Computed values

Crystal  Case  Method  Remark  Co-adsorption energy of both molecules before reaction (negative if bound) [eV]  Reaction energy (from the separated reactants to the separated products) [eV]  Reaction energy (from the separated reactants to the separated products, at the best site found) [eV]  Reaction energy (from the separated reactants to the adsorbed products, before desorption) [eV]  Desorption energy of both gaseous products [eV]
hydroxylated (101) surface of α-cristobalite SiO2, 4.9 OH nm⁻², all single silanols  reaction O-SiH2I* + H2O + H2O → O-SiH2(OH)* + HI + H2O (co-reactant's ligand exchange; following O-H* + SiH2I2 → O-SiH2I* + HI; the grafted Si is bonded to one O of the surface), in-plane supercell area 1.63 nm²  r2SCAN+rVV10  not checked against measurements  -1.32  -0.05  -0.46  -1.14  1.09